Simulation summary

perovskite SrTiO$_3$ with 1 Ti substituting for Sr and 1 Sr vacancy per 8 formula units, lowest arrangement found, stress-free; LDA (remark: not checked against measurements); energy relative to 0.75 perovskite SrTiO3 + 0.375 rutile TiO2: 291.9 meV per formula unit